When MgZr2O5 [Cmcm] is calculated with DFT (r2SCAN), the formation enthalpy is -3.50 eV per atom. We ran DFT (r2SCAN) on aluminum vanadium oxide (Al₄V₂O₉) [P3̄c1, #165] and found that its net spin moment is 0.00 Bohr magnetons per atom. We ran DFT (r2SCAN) on Ca₃BO₃As [P6₃/mmc, #194] and found that its max. principal κ_L (300 K, BTE, r2SCAN) is 3.38 W/(m·K). When the (010) surface of Tm2Hg [Pnma] is calculated with r²SCAN+rVV10, the work function Φ is 3.67 eV. We ran DFT (r2SCAN) on a (100)-oriented SiTeS surface [P2₁/c, #14] and found that its E_surf is 0.03 J/m². When rubidium sodium tantalum oxide (RbNaTa₂O₆) [Amm2, #38] is calculated with hybrid DFT (HSE06), the calculated E_gap is 3.66 eV. We ran DFT (r2SCAN) on intermetallic Ta₃Nb₇ [C2/m, #12] and found that its bulk modulus B_0 is 184 GPa. When radium strontium titanium oxide (RaSrTi₂O₆) [P4/mmm, #123] is calculated with DD-r²SCANH with spin-orbit coupling, the bandgap difference (lowest direct − fundamental, DD-r2SCANH) is 0.00 eV.